| Crystal | System | Functional | Remark | Result |
|---|---|---|---|---|
| the reaction CH3CHC* → CH2CHC* + H* on Si-terminated TiSi(210) (axes b < c < a) | - | harmonic transition-state theory on r2SCAN+rVV10//rev-vdW-DF2 | the same calculation in rev-vdW-DF2 missed its lab check on barriers | log10(k_1/s⁻¹), forward step, T = 200 °C 8.3; log10(k_1/s⁻¹), forward step, T = 300 °C 9.0; log10(k_1/s⁻¹), forward step, T = 400 °C 9.4; log10 of the reverse rate constant in s⁻¹ at 300 °C, per site at unit coverages 9.3 |
| dissociation of Ni(PF3)4* into Ni(PF3)3* and PF3* on the Ni/Si-terminated NiSi(111) surface precovered with 13.0 Si atoms per nm² | periodic surface cell of 1.54 square nanometres | harmonic transition-state theory on RPBE//rev-vdW-DF2 | the surface itself rearranges; the search may have missed a lower arrangement of the layer; the reactant is unbound in this method, so this means little | log10(k_1/s⁻¹), forward step, T = 200 °C 1.1; log10(k_1/s⁻¹), forward step, T = 300 °C 3.1; log10(k_1/s⁻¹), forward step, T = 400 °C 4.6 |
| the reaction CHC* → C2* + H* on Pt(111) | - | harmonic transition-state theory on r2SCAN+rVV10//rev-vdW-DF2 | the same calculation in rev-vdW-DF2 missed its lab check on barriers | log10(k_1/s⁻¹), forward step, T = 200 °C -1.4; log10(k_1/s⁻¹), forward step, T = 300 °C 1.2; log10(k_1/s⁻¹), forward step, T = 400 °C 3.0; log10 of the reverse rate constant in s⁻¹ at 300 °C, per site at unit coverages 6.3 |
| elementary step CH2OH* + * → CH2* + OH* on Mo(111) | - | harmonic transition-state theory on optB88-vdW//rev-vdW-DF2 | the same calculation in rev-vdW-DF2 missed its lab check on barriers | log10(k_1/s⁻¹), forward step, T = 200 °C 10.3; log10(k_1/s⁻¹), forward step, T = 300 °C 10.8; log10(k_1/s⁻¹), forward step, T = 400 °C 11.3; log10 of the reverse rate constant in s⁻¹ at 300 °C, per site at unit coverages -2.0 |
| dissociation of adsorbed CHNHC into adsorbed CHNC and H on Ru(10-11) | - | harmonic transition-state theory on RPBE//rev-vdW-DF2 | - | log10(k_1/s⁻¹), forward step, T = 200 °C 3.4; log10(k_1/s⁻¹), forward step, T = 300 °C 5.2; log10(k_1/s⁻¹), forward step, T = 400 °C 6.4; log10 of the reverse rate constant in s⁻¹ at 300 °C, per site at unit coverages 3.4 |
| reaction Cu(acac)2* + O* → Cu(acac)* + CH3C(O)2CHC(CH3)O* on Cu(111) | acac: acetylacetonate | harmonic transition-state theory on r2SCAN+rVV10//rev-vdW-DF2 | the same calculation in rev-vdW-DF2 missed its lab check on barriers; the saddle is only one stage's, and another may be higher; DFT didn't follow the whole path | log10 of the forward rate constant in site⁻¹ s⁻¹ at 200 °C and unit coverages 3.0; log10 of the forward rate constant in site⁻¹ s⁻¹ at 300 °C and unit coverages 4.3; log10 of the forward rate constant in site⁻¹ s⁻¹ at 400 °C and unit coverages 5.2; log10 of the reverse rate constant in s⁻¹ at 300 °C, per site at unit coverages 7.9 |
| reaction Ir(EtCp)(CO)2* + O* → Ir(EtCp)(CO)* + CO2* on Ir(111) | - | harmonic transition-state theory on optB88-vdW//rev-vdW-DF2 | the same calculation in rev-vdW-DF2 missed its lab check on barriers; only an estimate, as no saddle converged | log10 of the forward rate constant in site⁻¹ s⁻¹ at 200 °C and unit coverages 7.2; log10 of the forward rate constant in site⁻¹ s⁻¹ at 300 °C and unit coverages 8.4; log10 of the forward rate constant in site⁻¹ s⁻¹ at 400 °C and unit coverages 9.3; log10 of the reverse rate constant in s⁻¹ at 300 °C, per site at unit coverages 7.3 |
| conversion of adsorbed CCHCHC and adsorbed oxygen into adsorbed CCHCC and adsorbed OH on W(110) | - | harmonic transition-state theory on optB88-vdW//rev-vdW-DF2 | the same calculation in rev-vdW-DF2 missed its lab check on barriers | log10 of the forward rate constant in site⁻¹ s⁻¹ at 200 °C and unit coverages -11.1; log10 of the forward rate constant in site⁻¹ s⁻¹ at 300 °C and unit coverages -6.8; log10 of the forward rate constant in site⁻¹ s⁻¹ at 400 °C and unit coverages -3.8; log10 of the reverse rate constant in s⁻¹ at 300 °C, per site at unit coverages 4.3 |
| decomposition Si2H6* → SiH3SiH2* + H* over Si-terminated IrSi(011), indexed with b < a < c | - | harmonic transition-state theory on rev-vdW-DF2 | this method missed its lab check on barriers; it probably has a faster way to split | log10(k_1/s⁻¹), forward step, T = 200 °C 9.1; log10(k_1/s⁻¹), forward step, T = 300 °C 9.6; log10(k_1/s⁻¹), forward step, T = 400 °C 9.9; log10 of the reaction probability per incident gas molecule at 300 °C -2.1 |
| the reaction Al(CH3)I2* → AlI2* + CH3* on Al-terminated γ-TiAl(110) | - | harmonic transition-state theory on rev-vdW-DF2 | this method missed its lab check on barriers | log10(k_1/s⁻¹), forward step, T = 200 °C 9.3; log10(k_1/s⁻¹), forward step, T = 300 °C 9.8; log10(k_1/s⁻¹), forward step, T = 400 °C 10.1; log10 of the reverse rate constant in s⁻¹ at 300 °C, per site at unit coverages 10.8; log10 of the reaction probability per incident gas molecule at 300 °C 0.0 |
| bond scission in adsorbed CH3CCH3 yielding CH3CCH2* + H* on the Si/Ti-terminated (131) plane of the C54 polymorph of TiSi2 (Miller indices for a < b < c) | - | harmonic transition-state theory on rev-vdW-DF2 | this method missed its lab check on barriers | log10(k_1/s⁻¹), forward step, T = 200 °C 8.4; log10(k_1/s⁻¹), forward step, T = 300 °C 9.2; log10(k_1/s⁻¹), forward step, T = 400 °C 9.8; log10 of the reverse rate constant in s⁻¹ at 300 °C, per site at unit coverages 8.6 |
| reaction Rh(EtCp)(chd)* + O* → Rh(cyclo[CH2CHCHCHCHCH])(EtCp)* + OH* on Rh(211) | chd: 1,3-cyclohexadiene | harmonic transition-state theory on rev-vdW-DF2 | this method missed its lab check on barriers; the barrier may be too low, as DFT didn't follow the whole path; a much lower path may exist | log10 of the forward rate constant in site⁻¹ s⁻¹ at 200 °C and unit coverages -5.8; log10 of the forward rate constant in site⁻¹ s⁻¹ at 300 °C and unit coverages -2.5; log10 of the forward rate constant in site⁻¹ s⁻¹ at 400 °C and unit coverages -0.2 |
| the reaction HfNCl3* → HfNCl2* + Cl* on Hf/N-terminated HfN(100) | - | harmonic transition-state theory on rev-vdW-DF2 | this method missed its lab check on barriers; the program warned about an electronic state | log10(k_1/s⁻¹), forward step, T = 200 °C 6.2; log10(k_1/s⁻¹), forward step, T = 300 °C 7.4; log10(k_1/s⁻¹), forward step, T = 400 °C 8.2; log10 of the reverse rate constant in s⁻¹ at 300 °C, per site at unit coverages 10.0 |
| step in which adsorbed AlH(CH3)2Cl and adsorbed Ir(CO)3 react to give adsorbed Ir(CH3)(CO)3 and adsorbed AlH(CH3)Cl on Al/Ir-terminated IrAl(110) | - | harmonic transition-state theory on optB88-vdW//rev-vdW-DF2 | the same calculation in rev-vdW-DF2 missed its lab check on barriers; a bond is so stretched that an adsorbate may be little more than its pieces | log10 of the forward rate constant in site⁻¹ s⁻¹ at 200 °C and unit coverages -2.0; log10 of the forward rate constant in site⁻¹ s⁻¹ at 300 °C and unit coverages 0.7; log10 of the forward rate constant in site⁻¹ s⁻¹ at 400 °C and unit coverages 2.7; log10 of the reverse rate constant in s⁻¹ at 300 °C, per site at unit coverages -1.6 |
| elementary step CH3OH* + * → CH2OH* + H* on TaSi2(10-12) with Si termination | - | harmonic transition-state theory on rev-vdW-DF2 | this method missed its lab check on barriers | log10(k_1/s⁻¹), forward step, T = 200 °C 0.3; log10(k_1/s⁻¹), forward step, T = 300 °C 2.5; log10(k_1/s⁻¹), forward step, T = 400 °C 4.0; log10 of the reverse rate constant in s⁻¹ at 300 °C, per site at unit coverages -0.2; log10 of the reaction probability per incident gas molecule at 300 °C -9.2 |
| splitting of surface-bound SiH2SiH2 into 2 surface-bound SiH2 fragments on silicon-terminated CoSi2(111) | - | harmonic transition-state theory on rev-vdW-DF2 | this method missed its lab check on barriers; a bond is so stretched that an adsorbate may be little more than its pieces; no saddle was found on the path | log10(k_1/s⁻¹), forward step, T = 200 °C 13.0; log10(k_1/s⁻¹), forward step, T = 300 °C 13.1; log10(k_1/s⁻¹), forward step, T = 400 °C 13.1 |